According to r2SCAN molecular dynamics, one impact of a neutral 35 eV Ar atom on rearranged amorphous Si3N4 with F and NH (incident along the normal, aimed at a point 0.1 Å from the highest Si atom, on a line that passes 0.69 Å from F 0.6 Å above the top and 0.10 Å from Si 0.8 Å below the top, slab at 0 K) (remark: the total energy wasn't well conserved; one trajectory, not a mean; a learned potential made the glass) has a maximum Si recoil energy in the slab of 1.96 eV, a maximum N recoil energy in the slab of 2.95 eV, a maximum F recoil energy in the slab of 17.26 eV and a maximum H recoil energy in the slab of 0.44 eV.
At the HSE06 hybrid DFT level, a Ge vacancy defect near the (001) Ge/GeO2 interface (3.5 Å into the Ge from interface 1, at a site bonded to 4 Ge) (remark: one site in one model) shows a total spin magnetisation in charge state 0 of 0.00 Bohr magnetons and a d_min(Ge–Ge) across the vacancy, q = 0 of 2.89 Å.
At the LAK on r2SCAN geometries level, an O atom (bonded to 4 In; 2.86 Å from the defect) at interstitial H (charge +1; as a hydroxyl; nearest metals Zn at 2.2 Å, In at 2.6 Å, In at 2.7 Å, In at 2.7 Å and In at 2.9 Å) in amorphous In-Zn oxide (In:Zn = 1:1) (remark: such values missed their lab check; a learned potential made the glass) shows a ¹⁷O quadrupole coupling constant (C_Q) of -2.42 MHz.
At the r2SCAN meta-GGA level, an O atom (neighbours Ga at 1.97 Å (which has 4 O), Ga at 1.98 Å (4 O), Zn at 1.99 Å (4 O), In at 2.31 Å (5 O); 1.99 Å from the defect) at an O vacancy (charge +2; the missing O was bonded to 1 Ga and 3 Zn; nearest metals Zn at 1.7 Å, Zn at 2.4 Å, Ga at 2.4 Å, Zn at 3.0 Å and Ga at 3.3 Å) in amorphous 1:1:2 indium-gallium-zinc oxide (remark: not checked against measurements; a learned potential made the glass; includes a lasting rearrangement of the glass; without the cell's charged background, about 0.2 eV higher per unit of positive charge; with the core hole its sign may differ) shows an initial-state contribution to the O 1s binding energy shift from the average over O atoms in the defect-free film of 0.46 eV and an initial-state O 1s core-level shift (CLS) from the same atom's binding energy in the pristine structure of 0.98 eV.
At the r2SCAN meta-GGA level, Os migration by the vacancy mechanism in TaN (P-6m2) (on N's site, paired with a vacancy of N) shows a Bader charge of Os in the lowest-energy configuration of -1.64 e, a μ(Os) in the lowest-energy state of 0 Bohr magnetons, a defect-induced volume change upon relaxation, lowest-energy state of 17.4 Å3, a shortest Os-N distance in the lowest-energy state of 2.24 Å and a shortest Os-Ta distance in the lowest-energy state of 2.29 Å.
At the ωB97M-V//ωB97X-D3(BJ) level, the gas-phase dissociation SbCl2(OiPr) → SbCl2 + OiPr (remark: not checked against measurements) shows a BDE(0 K) of 3.17 eV.
At the r2SCAN meta-GGA level, RuO2 (P42/mnm) (rutile-type structure, in tension along [100], other stresses relaxed) (remark: run without spin, though a magnetic state lies lower at the highest stress) shows a volume change at 15% tensile strain of 1.1 %.
According to RPBE//rev-vdW-DF2, NiCl2/CH3-covered δ-Ni2Si(100) (b < a < c, Ni-terminated, 7.6 CH3/nm²) (1.05 nm² cell) (remark: the same calculation in rev-vdW-DF2 missed its lab check on clean surfaces; the search may have missed a lower arrangement of the layer) has an adsorption energy (negative values indicate binding) of 0.45 eV and a change in adsorption energy relative to the clean surface (positive = weaker binding) of 3.20 eV.
According to r2SCAN ΔSCF, a substitutional magnesium impurity at the hafnium site next to a substitutional titanium impurity at the hafnium site in m-HfO2 (charge 0, atom: Mg with 7 O at 2.03 to 2.40 Å, part of the defect) (remark: such values missed their lab check, which had only other elements; the frozen core may make Mg's shifts 10 to 20% too large) has a ΔEB(Mg 2p) relative to Mg_Hf (q = -2) of 0.57 eV, an initial-state contribution to the Mg 2p core-level shift relative to substitutional Mg on the Hf site in charge state -2 of 0.57 eV and a final-state component of the Mg 2p CLS (vs. Mg_Hf with q = -2) of 0.00 eV.
At the r2SCAN meta-GGA level, GaSb (F-43m) (in tension along [110], other stresses relaxed) (remark: this method missed its lab check) shows an ideal tensile strength σ_ideal at the first Cauchy stress maximum of 9.41 GPa and a theoretical strength as a fraction of the modulus of elasticity E of 0.106.
According to LAK on r2SCAN geometries, an O atom (bonded to 4 In; 3.54 Å from the defect) at an O vacancy (charge +2; the missing O was bonded to 4 In; nearest metals In at 2.1 Å, In at 2.3 Å, In at 2.6 Å, In at 2.7 Å and In at 3.3 Å) in amorphous In2O3 (remark: such values missed their lab check; a learned potential made the glass) has a ¹⁷O quadrupole coupling constant (C_Q) of -1.13 MHz.
According to DD-PBE0 on HSE06 geometries, a substitutional cobalt impurity at the aluminum site in alpha-Al2O3 (charge -1, spin 3/2, about C3 symmetry, nucleus: Co with 6 O at 1.97 to 2.14 Å, part of the defect and with the most spin) (remark: not checked against measurements) has a ⁵⁹Co nuclear quadrupole coupling constant of 118 MHz.
According to r2SCAN+rVV10, aniline adsorbed on hydroxylated monoclinic ZrO2(001), with 7.5 bridging OH per nm² (coverage 0.93 per nm², intact) has a net Bader charge of the adsorbate of 0.06 e and a ΔE_vac on adsorption of -0.54 eV.
At the r2SCAN meta-GGA level, a carbon antisite on the silicon site next to a substitutional titanium impurity at the silicon site in 4H-SiC (P63mc) (4H polytype, charge -1, C1 symmetry, local vibrational mode: the 4th highest of 5, mostly of atoms other than the defect's C, in a phonon gap) shows an E_kin(atom)/E_kin(mode) for one C at 1.60 Å from the defect C of 0.18, an E_kin(atom)/E_kin(mode) for one C at 1.69 Å from the defect C of 0.16, a squared amplitude of the normalized mass-weighted eigenvector on a nearby C atom (larger value of 2 such atoms) of 0.14, a fraction of the mode's kinetic energy on a nearby C atom (smaller contribution of 2 such atoms) of 0.12, an E_kin(atom)/E_kin(mode) for one C at 1.66 Å from the defect C of 0.08 and a squared amplitude of the normalized mass-weighted eigenvector on a Ti atom close to the defect of 0.04.
At the HSE06+D3(BJ) level, an O vacancy near the interface of amorphous HfO2 on one-layer WSe2 (3.2 Å into the amorphous HfO2 from interface 1, at a site bonded to 3 Hf) (remark: one site in one model; the defect moves or rebonds away from this site) shows a total spin magnetisation in charge state 0 of 0.00 Bohr magnetons and a d_min(Hf–Hf) across the vacancy, q = 0 of 3.33 Å.
According to optB88-vdW//rev-vdW-DF2, the reaction Rh(EtCp)(chd)* → Rh(cyclo[C(CHCH3)CHCHCHCH])(chd)* + H* on Rh(111) precovered with 7.6 CO per nm² (1.57 nm² cell, chd: 1,3-cyclohexadiene) (remark: the same calculation in rev-vdW-DF2 missed its lab check on clean surfaces' barriers; any barrier to entering the layer is left out) has a saddle-point energy with respect to the gaseous reactant of -1.64 eV.
According to ωB97M-V//ωB97X-D3(BJ), the pre-reaction complex of the gas-phase protonolysis Sc(N(CH3)2)3 + HCOOH → Sc(N(CH3)2)2(HCOO) + HN(CH3)2 (singlet) (remark: not checked against measurements) has an enthalpy relative to the separated reactants at 298 K of -62.8 kJ/mol.
At the DD-r2SCAN level, Fe on Ga's site next to S on N's site in wurtzite GaN (P63mc) (in its lowest form at each charge) (remark: not checked against measurements) shows a minimum principal component of the elastic dipole tensor for q = 0 (positive = expansive) of 16.4 eV, a middle principal value of the elastic dipole tensor Pij at q = 0 (positive = expands the crystal) of 18.3 eV and a highest principal component of the elastic dipole tensor, P_max (charge state 0, positive for expansion of the host) of 19.6 eV.
At the r2SCAN + transition-state theory with a kT/h prefactor level, an O vacancy near the amorphous SiO2/β-Ga2O3(-201) interface (1.7 Å into the β-Ga2O3 from interface 1, total charge +2, reaction: H in the O vacancy + H on a nearby anion → the vacancy + H2) (remark: one path at one site in one model; not checked against measurements) shows a log10 k_−1 (k_−1 in s⁻¹, reverse step, ZPE-corrected) at 125 °C of 5.5 and a log10 k_−1 (k_−1 in s⁻¹, reverse step, ZPE-corrected) at 400 °C of 8.8.
According to r2SCAN+rVV10, Cl adsorbed on clean ZrN(100), coverage 7.2 nm⁻² (0.84 nm² cell) has a number of severed backbonds in the slab cell of 0.
According to LAK with a full core hole on r2SCAN geometries, an O atom (neighbours Zn at 1.99 Å (which has 4 O), In at 2.21 Å (5 O), In at 2.26 Å (6 O), In at 2.35 Å (6 O)) in amorphous 5:1:3 indium-gallium-zinc oxide (defect-free, quenched sample 6, 1 eV broadening, energy scale calibrated to ZnO's measured peak) (remark: such values missed their lab check; a learned potential made the glass) has an O K-edge onset energy (σ = 0.25 Mb) of 531.31 eV, a spectral centroid Ec of the oxygen K-edge absorption in the range 528 to 548 eV of 537.88 eV, an O K-edge XAS peak position (1st of 3 peaks) of 532.8 eV, an absorption peak position E_peak at the O K edge (peak 2 of 3) of 536.8 eV and a photon energy at the 3rd of 3 O K-edge absorption maxima of 543.8 eV.
According to r2SCAN with half a core hole, an O atom (neighbours Ga at 1.85 Å (which has 4 O), Zn at 1.86 Å (4 O), In at 2.06 Å (5 O); 2.32 Å from the defect) at an O vacancy (charge +2; the missing O was bonded to 1 In, 2 Ga and 1 Zn; nearest metals In at 2.3 Å, Zn at 2.4 Å, Ga at 2.6 Å, Ga at 2.7 Å and Ga at 3.1 Å) in amorphous In-Ga-Zn oxide (In:Ga:Zn = 3:2:1) (1 eV broadening, energy scale calibrated to ZnO's measured peak) (remark: not checked against measurements; a learned potential made the glass) has a σ_peak (O K-edge absorption, 1st of 2 peaks) of 1.34 Mb and a σ_abs at O K-edge peak 2 of 2 of 0.49 Mb.
According to LAK ΔSCF on r2SCAN geometries, a Zn atom (neighbours O at 1.91, 2.01 and 2.05 Å; H at 1.64 Å; nearest metal Ga at 3.00 Å; 1.64 Å from the defect) at an O vacancy with one H 2.1 Å away (charge -1; as H on metal; the missing O was bonded to 1 In, 1 Ga and 1 Zn; the metals nearest to the vacant site are Zn at 1.5 Å, Ga at 1.6 Å, In at 2.4 Å, Ga at 3.1 Å and Zn at 3.3 Å) in amorphous In-Ga-Zn oxide (In:Ga:Zn = 1:3:2) (remark: not checked against measurements; a learned potential made the glass; the structure isn't a minimum in HSE06; metals trap two of the electrons, and in HSE06 such forms are almost never as stable as charge +1; without the cell's charged background, about 0.2 eV higher per unit of positive charge) has a Zn 2p core-level binding energy shift relative to the Zn average in the defect-free film of -0.33 eV.
At the RPBE//rev-vdW-DF2 level, CH3CH2O on Cl-precovered Ru(0001) (5.9 Cl/nm²) (1.02 nm² cell) (remark: the same calculation in rev-vdW-DF2 missed its lab check on clean surfaces) shows a reaction energy to form it from the gases CH4, H2O and H2 of 2.42 eV and a change in adsorption energy relative to the clean surface (positive = weaker binding) of 0.59 eV.
According to r2SCAN meta-GGA, tantalum diffusion by exchange with a vacancy in AuAl2 (Fm-3m) (on Al's site, paired with a vacancy of Al) has a q_Bader(Ta) at the transition state of 1.11 e, a local magnetic moment on Ta in the transition state of 0 Bohr magnetons, a saddle-point relaxation volume of 0.9 Å3, a closest Ta-Au contact in the saddle-point configuration of 2.59 Å and a closest Ta-Al contact in the saddle-point configuration of 2.83 Å.
According to HSE06-D3(BJ)//r2SCAN+rVV10, the reaction OH* + H2S → SH* + H2O (surface group's replacement) on wurtzite-phase ZnO(0001) ALD starting surface with 5.6 bridging hydroxyls (OH) per nm² (1.08 nm² cell) (remark: not checked against measurements; the polar slab has an unscreened field; the product isn't quite the equation's) has an energy of reaction from isolated reactants to adsorbed products, before any product desorbs of -1.99 eV.
According to RPBE//rev-vdW-DF2, bond cleavage in HCOOH* to yield COOH* and H* on Ir(211) with an acetylacetonate adlayer of 1.6 ligands nm⁻² (1.82 nm² cell, acac: acetylacetonate) (remark: the layer rearranges into a lower form than its reference; the layer has a lower arrangement that the search missed; counts from the reactant's rearranged layer; the top may be too high, as its layer is in a higher form than the reactant's; the search may have missed a lower arrangement of the layer) has an ETS − EIS, with the adsorbed reactant as initial state of 0.28 eV.
According to r2SCAN on r2SCAN+rVV10 geometries, the reaction Hf-O + H2 → Hf-H + H-O of one molecule with one Hf-O bond in a-Hf2Si2O5N2 (at one 1.96 Å bond picked for a low transition state, with the attacked Hf bonded to 4 O and 2 N, and the leaving O to 1 Si and 1 Hf at an angle of 131° to the bond) (remark: barely checked against measurements; a learned potential made the glass; probably about 0.2 eV too low, to judge by coupled cluster on molecules; the search is unsure in glasses with a metal; the attacked bond doesn't fully break) has a TS energy (relative to the isolated molecule and bare glass) of 1.10 eV and an activation energy relative to the molecule's lowest-energy state next to the bond of 0.73 eV.
According to r2SCAN+rVV10, the band of the Si-H stretch of SiH2 bonded to C and Ge (2 modes per cell) at the reacting site after the step SiH3CH3(g) → SiH2CH3* + H* (at two bonded surface atoms (bare Ge and bare Ge)) on otherwise hydrogen-terminated Si(110) surface (1.3 nm² cell) (remark: the product may have lower forms) has an average length of the stretching bonds of 1.485 Å and a Cartesian interatomic force constant along the bond of 16.5 eV/Å².
At the rev-vdW-DF2 level, the band of the Hf-O stretch of OH bonded to Hf (mixed with the motion of the slab's own bonds; the highest in wavenumber of 3 such; one mode per cell) at the reacting site before the step Hf-O-H* + InMe3 → Hf-O-InMe2* + CH4 (earlier: HfCl4 binds at O-H and loses Cl as HCl, then H2O replaces the grafted group's Cl with OH, releasing HCl (three times)) on α-cristobalite SiO2(101) with a single-silanol density of 4.9 nm⁻² (1.6 nm² cell) (remark: such values missed their lab check in r2SCAN+rVV10; less sure, as it couples to atoms that were held) shows a harm. freq. of 685 cm^-1.
According to PBE0-D3(BJ)/SMD//B3LYP-D4, the aqueous cleavage of the Si-O bond of SiF3-OSi(OH)3 (a cluster model of SiO2) by F⁻ (6 further explicit waters, etchant at 1 mol/L, associative path) (remark: this method missed its lab check; the change with temperature is unreliable) has a log10 of the Eyring rate constant per bond (s⁻¹) at 80 °C and 1 M etchant of 7.8.
According to HISS, a substitutional boron impurity at the magnesium site in MgO (Fm-3m) (net spin 0 μB at charge +1 and 1 μB at charge 0) (remark: such values missed their lab check) has an E_abs for electron photoemission to the conduction band from q = 0 (vertical) of 3.60 eV and a vertical PL energy, valence band hole captured by the defect at q = 0 of 4.21 eV.